Calculated properties

With r2SCAN with HSE06 band edges, we obtain for a substitutional phosphorus impurity at the nitrogen site in Al₇BN₈ (Cm) (ordered alloy, substitution at a 2a site surrounded by 1 boron and 3 aluminum atoms on average 1.83 Å away, grown to best favour this substitution, with phosphorus and nitrogen chemical potentials of 0 and -1.76 eV referenced to the pure elements) (remark: the host itself is unstable; the chemical potentials are unsure; an unsure finite-size correction; not checked against measurements) an E_f(q = +5, EF = E_VBM) of -3.29 eV, an E_f(q = +4, EF = E_VBM) of -2.49 eV and an E_f(q = +3, EF = E_VBM) of -0.68 eV.

Calculations on an iron interstitial in ferroelectric LiTaO₃ (R3c) (Δμi = 0 for all elements, relative to the elemental phases) with hybrid DFT (HSE06) (remark: a lower state may be missing; a hybrid suits this metal reservoir poorly; not checked against measurements) yield an E_f(q = 0, EF = E_VBM) of 3.69 eV.

Calculations on a substitutional phosphorus impurity at the aluminum site in luzonite Ga₀.₇₅Al₀.₂₅As (chemically ordered alloy, growth conditions giving the lowest formation energy, Δμ(P) = -0.24 eV, Δμ(Al) = -1.25 eV with respect to elemental P and Al) with r2SCAN with HSE06 band edges (remark: the defect may not keep this charge in a larger cell; not checked against measurements) yield an E_f(q = -2, EF = E_VBM) of 5.93 eV.

With r2SCAN with HSE06 band edges, we obtain for Re on Cu's site in Cu2O (Pn-3m) (in the growth that favours it most, with chemical potentials relative to the elements of -2.34 eV for Re and 0 eV for Cu) (remark: not checked against measurements) an E_f(q = +1, EF = E_VBM) of 4.26 eV, an E_f(q = 0, EF = E_VBM) of 5.49 eV, an E_f(q = -1, EF = E_VBM) of 7.16 eV, an E_f(q = -2, EF = E_VBM) of 9.91 eV and a formation energy (EF = Eg/2) of 5.28 eV.

With r2SCAN with HSE06 band edges, we obtain for a substitutional cerium impurity at the scandium site in ordered Sc₀.₁₂₅Al₀.₈₇₅N (Cm) (chemically ordered alloy, growth conditions giving the lowest formation energy, Δμ(Ce) = -0.63 eV, Δμ(Sc) = -1.59 eV with respect to elemental Ce and Sc) (remark: the host itself is unstable; the chemical potentials are unsure; not checked against measurements) an E_f(q = +1, EF = E_VBM) of -0.99 eV, an E_f(q = 0, EF = E_VBM) of 2.23 eV, an E_f(q = -1, EF = E_VBM) of 7.53 eV and a formation energy (EF = Eg/2) of 1.69 eV.

Calculations on a silver interstitial in zircon-type HfSiO₄ (growth conditions chosen to minimise the dopant's formation energy, Ag chemical potential 0 eV referenced to the element) with r2SCAN with HSE06 band edges (remark: a lower state may be missing; an unsure finite-size correction; not checked against measurements) yield an E_f(q = +3, EF = E_VBM) of 0.02 eV.

Calculations on a substitutional potassium impurity at the zirconium site in ordered Hf₀.₅Zr₀.₅O₂ (P2₁) (chemically ordered alloy, growth conditions giving the lowest formation energy, Δμ(K) = -2.19 eV, Δμ(Zr) = -9.04 eV with respect to elemental K and Zr) with r2SCAN with HSE06 band edges + a polaron self-interaction correction (remark: not checked against measurements) yield an E_f(q = -2, EF = E_VBM) of 8.23 eV.

With r2SCAN with HSE06 band edges, we obtain for a substitutional chromium impurity at the lead site in antiferroelectric PbZrO₃ (site 4g (4 × O at mean 2.50 Å), optimal growth conditions for the defect, Δμ(Cr) = -2.4 eV and Δμ(Pb) = 0 eV referenced to the elements) (remark: a lower state may be missing; not checked against measurements) an E_f(q = -4, EF = E_VBM) of 17.22 eV.

With r2SCAN with HSE06 band edges, we obtain for Co on Zn's site in MgZn7Se8 (F-43m) (an ordered alloy, on the 4b site with 4 Se neighbours at a mean 2.47 Å, in the growth that favours it most, with chemical potentials relative to the elements of -0.13 eV for Co and -1.18 eV for Zn) (remark: not checked against measurements) an E_f(q = +3, EF = E_VBM) of 0.95 eV, an E_f(q = 0, EF = E_VBM) of 0.07 eV, an E_f(q = -1, EF = E_VBM) of 2.36 eV and a formation energy (EF = Eg/2) of 0.07 eV.

Calculations on interstitial Ta in rhombohedral Bi2Te3 (R-3m) (with the pure elements as reservoirs) with hybrid DFT (HSE06) (remark: a lower state may be missing; an unsure finite-size correction; a hybrid suits this metal reservoir poorly; not checked against measurements) yield an E_f(q = +5, EF = E_VBM) of -0.48 eV.

Calculations on a silicon interstitial in normal spinel MgAl₂O₄ (growth conditions chosen to minimise the dopant's formation energy, Si chemical potential 0 eV referenced to the element) with r2SCAN with HSE06 band edges (remark: a lower state may be missing; the guest may have taken a host atom's site; an unsure finite-size correction; not checked against measurements) yield an E_f(q = +4, EF = E_VBM) of -10.15 eV and a formation energy (EF = Eg/2) of 4.22 eV.

Calculations on an arsenic interstitial in ordered Mg₀.₇₅Cd₀.₂₅Te (P4̄3m) (ordered alloy, at the chemical-potential limit that minimizes the defect formation energy, μ_As = 0 eV referenced to the element) with r2SCAN+rVV10 with HSE06 band edges (remark: a lower state may be missing; the guest may have taken a host atom's site; an unsure finite-size correction; not checked against measurements) yield an E_f(q = +3, EF = E_VBM) of 0.22 eV.

Calculations on interstitial Cl in galena (PbS) (Fm-3m) (in the growth that favours it most, with chemical potentials relative to the elements of -1.52 eV for Cl) with r2SCAN+rVV10 with HSE06 band edges (remark: a lower state may be missing; not checked against measurements) yield an E_f(q = -1, EF = E_VBM) of 2.74 eV.

With r2SCAN with HSE06 band edges, we obtain for a substitutional antimony impurity at the sulfur site in ordered ZnSe₀.₂₅S₀.₇₅ (P4̄3m) (chemically ordered alloy, growth conditions giving the lowest formation energy, Δμ(Sb) = -0.15 eV, Δμ(S) = -1.97 eV with respect to elemental Sb and S) (remark: an unsure finite-size correction; not checked against measurements) an E_f(q = +5, EF = E_VBM) of 0.41 eV and an E_f(q = +4, EF = E_VBM) of 0.65 eV.

With r2SCAN with HSE06 band edges, we obtain for Pd on Ta's site in B-Ta2O5 (C2/c) (in the growth that favours it most, with chemical potentials relative to the elements of -0.08 eV for Pd and -8.07 eV for Ta) (remark: an unsure finite-size correction; not checked against measurements) an E_f(q = -5, EF = E_VBM) of 18.81 eV.

With r2SCAN with HSE06 band edges, we obtain for a substitutional calcium impurity at the titanium site in tetragonal BaTiO₃ (P4mm) (growth conditions chosen to minimise the dopant's formation energy, chemical potentials of -5.31 eV (Ca) and -8.88 eV (Ti) referenced to the elements) (remark: the perfect host is probably unstable at 0 K; not checked against measurements) an E_f(q = 0, EF = E_VBM) of 2.64 eV, an E_f(q = -2, EF = E_VBM) of 3.37 eV and a formation energy (EF = Eg/2) of 0.06 eV.

Calculations on C on P's site in Ga3AlP4 (P-43m) (an ordered alloy, in the growth that favours it most, with chemical potentials relative to the elements of 0 eV for C and -1.05 eV for P) with r2SCAN with HSE06 band edges + a hydrogenic model with r2SCAN's band mass (remark: not checked against measurements) yield an E_f(q = 0, EF = E_VBM) of 2.27 eV.

Calculations on a substitutional tin impurity at the gallium site in ordered Ga₀.₈₇₅Al₀.₁₂₅As (F4̄3m) (ordered alloy, 4a site coordinated by 4 As at an average distance of 2.46 Å, under the growth conditions most favorable for this defect, Δμ_Sn = 0 eV and Δμ_Ga = -0.75 eV relative to the elemental phases) with r2SCAN with HSE06 band edges + a hydrogenic model with r2SCAN's band mass (remark: not checked against measurements) yield an E_f(q = 0, EF = E_VBM) of 0.99 eV.

With r2SCAN+rVV10 with HSE06 band edges, we obtain for a substitutional silver impurity at the aluminum site in ordered In₀.₇₅Al₀.₂₅As (P4̄3m) (chemically ordered alloy, growth conditions giving the lowest formation energy, Δμ(Ag) = 0 eV, Δμ(Al) = -1.22 eV with respect to elemental Ag and Al) (remark: not converged with the cell's size; not checked against measurements) an E_f(q = 0, EF = E_VBM) of 1.99 eV.

Calculations on a substitutional lead impurity at the aluminum site in ordered Ga₀.₅Al₀.₅Sb (P4̄m2) (chemically ordered alloy, growth conditions giving the lowest formation energy, Δμ(Pb) = -0.07 eV, Δμ(Al) = -0.48 eV with respect to elemental Pb and Al) with r2SCAN+rVV10 with HSE06 band edges (remark: not checked against measurements) yield an E_f(q = +1, EF = E_VBM) of 0.23 eV, an E_f(q = 0, EF = E_VBM) of 1.18 eV, an E_f(q = -1, EF = E_VBM) of 2.46 eV and a formation energy (EF = Eg/2) of 0.77 eV.

Calculations on a substitutional silicon impurity at the aluminum site in ordered In₀.₂₅Al₀.₇₅As (P4̄3m) (chemically ordered alloy, growth conditions giving the lowest formation energy, Δμ(Si) = -0.16 eV, Δμ(Al) = -1.16 eV with respect to elemental Si and Al) with r2SCAN with HSE06 band edges (remark: not checked against measurements) yield an E_f(q = +1, EF = E_VBM) of -0.59 eV, an E_f(q = 0, EF = E_VBM) of 1.48 eV, an E_f(q = -1, EF = E_VBM) of 3.46 eV and a formation energy (EF = Eg/2) of 0.49 eV.

With hybrid DFT (HSE06), we obtain for Ir on Sr's site in cubic SrTiO3 (Pm-3m) (with the pure elements as reservoirs) (remark: a hybrid suits this metal reservoir poorly; not checked against measurements) an E_f(q = -1, EF = E_VBM) of 10.65 eV.

With r2SCAN with HSE06 band edges + a polaron self-interaction correction, we obtain for a substitutional boron impurity at the phosphorus site in ordered Ga₀.₂₅Al₀.₇₅P (P4̄3m) (chemically ordered alloy, growth conditions giving the lowest formation energy, Δμ(B) = -0.2 eV, Δμ(P) = -1.05 eV with respect to elemental B and P) (remark: not checked against measurements) an E_f(q = -1, EF = E_VBM) of 4.04 eV and a formation energy (EF = Eg/2) of 2.88 eV.

Calculations on a gold interstitial in rutile GeO₂ (Δμi = 0 for all elements, relative to the elemental phases) with hybrid DFT (HSE06) (remark: a lower state may be missing; an unsure finite-size correction; not checked against measurements) yield an E_f(q = +5, EF = E_VBM) of 2.39 eV.

With r2SCAN with HSE06 band edges, we obtain for a platinum interstitial in FeSi-type RuSi (P2₁3) (growth conditions chosen to minimise the dopant's formation energy, Pt chemical potential -0.5 eV referenced to the element) (remark: an unsure finite-size correction; a lower state may be missing; the defect may not keep this charge in a larger cell; not checked against measurements) an E_f(q = +4, EF = E_VBM) of 5.97 eV and an E_f(q = +3, EF = E_VBM) of 5.53 eV.

Calculations on B on La's site in rhombohedral LaAlO3 (R-3c) (in the growth that favours it most, with chemical potentials relative to the elements of -5.25 eV for B and -8.14 eV for La) with r2SCAN with HSE06 band edges (remark: a lower state may be missing; not checked against measurements) yield an E_f(q = 0, EF = E_VBM) of 3.31 eV and a formation energy (EF = Eg/2) of 3.31 eV.

Calculations on interstitial Ag in InAlP2 (P-4m2) (in the growth that favours it most, with chemical potentials relative to the elements of 0 eV for Ag) with r2SCAN with HSE06 band edges (remark: a lower state may be missing; the defect may not keep this charge in a larger cell; not checked against measurements) yield an E_f(q = +2, EF = E_VBM) of 1.60 eV.

Calculations on a substitutional potassium impurity at the silicon site in zircon-type ZrSiO₄ (growth conditions chosen to minimise the dopant's formation energy, chemical potentials of -2.85 eV (K) and -7.11 eV (Si) referenced to the elements) with r2SCAN with HSE06 band edges + a polaron self-interaction correction (remark: not converged with the cell's size; not checked against measurements) yield an E_f(q = -2, EF = E_VBM) of 13.40 eV.

With r2SCAN+rVV10 with HSE06 band edges + a hydrogenic model with r2SCAN's band mass, we obtain for a substitutional erbium impurity at the zinc site in ordered Mg₀.₅Zn₀.₅Se (P4̄m2) (ordered alloy, Er and Zn chemical potentials of 0 and 0 eV, respectively, referenced to the pure elements) (remark: the guest's 4f shell is frozen; not checked against measurements) an E_f(q = 0, EF = E_VBM) of -0.71 eV.

With hybrid DFT (HSE06), we obtain for a substitutional beryllium impurity at the zirconium site in tetragonal ZrO₂ (Δμi = 0 for all elements, relative to the elemental phases) (remark: a hybrid suits this metal reservoir poorly; not checked against measurements) an E_f(q = +4, EF = E_VBM) of 2.17 eV, an E_f(q = +3, EF = E_VBM) of 3.23 eV and an E_f(q = +2, EF = E_VBM) of 4.67 eV.

With hybrid DFT (HSE06), we obtain for a substitutional nickel impurity at the scandium site in cubic Sc₂O₃ (site 8a, first shell 6 × O at 2.12 Å on average, μi = μi(elemental)) (remark: a hybrid suits this metal reservoir poorly; not checked against measurements) an E_f(q = -2, EF = E_VBM) of 14.65 eV.

With r2SCAN with HSE06 band edges, we obtain for Mo on Dy's site in Dy2O3 (Ia-3) (on the 8a site with 6 O neighbours at a mean 2.28 Å, in the growth that favours it most, with chemical potentials relative to the elements of -0.26 eV for Mo and -4.51 eV for Dy) (remark: the guest's 4f shell is frozen; not checked against measurements) an E_f(q = +1, EF = E_VBM) of -1.92 eV, an E_f(q = 0, EF = E_VBM) of 1.37 eV and a formation energy (EF = Eg/2) of 0.76 eV.